Simulation summary

| compound | system | functional | remark | Eb (positive = bound) vs. 2 isolated interstitial H atoms 3.5 Å into a-SiO2, EF at the CBM of a-La2O3 [eV] |
|---|---|---|---|---|
| V_O with 2 added H near the a-La2O3/a-SiO2 interface | in the amorphous SiO2, 1.6 Å away from interface 1 | HSE06 hybrid DFT | one site in one model; not checked against measurements | -0.44 |